DFT results

formula; symmetry; system; functional; result
HfZrCSb; P63mc; -; HISS+SOC; mean atomic volume 17.4 Å³/atom
trigonal Zn₃CdSSe₃; P3m1, No. 156; lattice fixed to that of MgZn₃SSe₃; GGA-PBEsol; lowest zone-center optical phonon frequency (negative if imaginary) 30.92 1/cm
rhombohedral Zn₂CdBe₂S₅; R3m, No. 160; -; r²SCAN+SOC; mean atomic volume 18.5 Å³/atom
Zr3Au2Cd; P4/mmm; -; PET-OMat-S (machine-learned potential); lowest zone-center optical phonon frequency (negative if imaginary) 54.46 1/cm